[DFT (PBEsol)] In2O3 [C2/m], +1.5% (001) biaxial strain: CBM effective mass = 0.12 m_e; vs observed: unstrained In2O3 (Ia-3): electron mass 0.3 m_e (crystalline)
[DFT (PBEsol)] ZrS2, two-dimensional crystal: CBM effective mass = 0.46 m_e
[rev-vdW-DF2] CS14 [R-3m], at 0.5 GPa: CBM effective mass = 0.50 m_e
[r2SCAN+rVV10] SnZnSSe [P3m1], +1% (0001) biaxial strain: CBM effective mass = 0.53 m_e
[DFT (PBEsol)] YLuO3 [Pnma], +3% (100) biaxial strain: CBM effective mass = 0.44 m_e
[DFT (PBEsol)] 36H-SiC, -2.25% (0001) biaxial strain: CBM effective mass = 0.53 m_e; vs observed: unstrained SiC (α, P63mc): electron mass 0.6 m_e (averaged effective mass)
[DFT (r2SCAN)] β-Li3TaO4, uniaxial strain ε = +1% along [001] (remark: doubtful): CBM effective mass = 1.66 m_e
[r2SCAN+D3(BJ)-ATM] C16H6F4N2O2 [P2_1/c] (remark: doubtful): CBM effective mass = 4.15 m_e
[LAK] KTlAu2I4 [I222]: CBM effective mass = 0.84 m_e
[DFT (r2SCAN)] Pb2HgSe2Cl2 [C2/m]: CBM effective mass = 0.49 m_e
[TPSS] SrBi2TiO6 [R3], at 12 GPa (remark: doubtful): CBM effective mass = 0.85 m_e
[hybrid DFT (HSE06)] CaN6 [Fddd], -3.6% biaxial strain in the (100) plane, other dimensions held: CBM effective mass = 0.77 m_e
[DFT (r2SCAN)] MgHg4Zn2Te7 [Imm2]: CBM effective mass = 0.04 m_e
[DFT (r2SCAN)] BaNb2O6 [Pbcn] (remark: doubtful): CBM effective mass = 3.60 m_e
[DFT-LDA] ordered Cd0.75Hg0.25S [Amm2], -1.5% (010) biaxial strain: CBM effective mass = 0.10 m_e
[DFT (PBEsol)] BaCaMg4As4 [Cmme] (remark: doubtful: the gap is so narrow that the bands may be inverted): CBM effective mass = 0.25 m_e